Computed values

Q: What does DFT (r2SCAN) give for a Zn atom (neighbours O at 1.91, 1.92 and 1.96 Å; nearest metal In at 2.81 Å; 2.18 Å from the defect) at an O vacancy (charge +1; the missing O was bonded to 1 In, 1 Ga and 1 Zn; nearest metals In at 1.8 Å, Ga at 2.2 Å, Zn at 2.2 Å, Zn at 2.8 Å and Ga at 3.0 Å) in non-crystalline InGaZnO₄ formed by cooling at 3 kelvin per picosecond (remark: a learned potential made the glass; it may ionize in a larger cell; this form is never the stable one in HSE06)?
A: The net s spin on the atom (in its PAW sphere) is 0.027 electrons, the net p spin on the atom (in its PAW sphere) is 0.030 electrons and the net d spin on the atom (in its PAW sphere) is 0.013 electrons.